First-principles data

ωB97M-V//r2SCAN+rVV10 predicts that the reaction HfCl4 → HfCl3* + Cl* at a full inhibitor layer of pivalic acid (bound by tBuCOOH + OH* → C5H9O2* + H2O; 3.3 per nm²) on OH-terminated amorphous HfO$_2$ (6.7 OH nm⁻²) (1.19 nm² of surface per supercell) (remark: not checked against measurements; a product has no bond to the surface, and might desorb; a surface atom is drawn up, over an unknown barrier; one patch of a glass that a learned potential made) has a reaction energy to the adsorbed products, relative to the separated reactants of -0.12 eV.